Computed values

wurtzite GaN (space group P63mc), Cd on Ga's site next to a vacancy of N, charge +1, spin 1/2, about Cs symmetry, nucleus: Ga with 4 N at 1.89 to 1.96 Å, 3.18 Å from the atom with the most spin by PBEsol on HSE06 geometries (remark: this charge is never the stable one; the sign means little, as η is near 1) -> ⁶⁹Ga quadrupole coupling constant -13.2 MHz